We ran RPBE + dilute-defect thermodynamics on Ru2Si [Pnma] (0.2 at.% Ru-rich) (remark: the same calculation in r2SCAN missed its lab check on diffusion in compounds) and found that its Ea,eff(V_Ru, ∥b, 300 °C), formation + migration is 3.11 eV, its Ea,eff(V_Si, ∥b, 300 °C), formation + migration is 3.33 eV and its effective activation energy for diffusion via Ru interstitials along the b axis at 300 °C (formation + migration) is 3.96 eV.